{"formula": "CO₂(ads) → CO(ads) + O(ads) on Mo(110) with a preadsorbed CO density of 7.1 nm⁻²", "case": "surface cell area 1.12 nm²", "xc": "rev-vdW-DF2", "remark": "not checked against measurements", "reaction energy at infinite separation of the adsorbed species [eV]": -1.45}
{"formula": "bare ruthenium(0001)", "case": "reaction PhCOOH → C7H5O2* + H* (by O-H scission; PhCOOH = benzoic acid), 1.01 nm² supercell", "xc": "optB88-vdW//r2SCAN+rVV10", "remark": "not checked against measurements", "energy of the adsorbed products relative to the separated reactants [eV]": -3.22}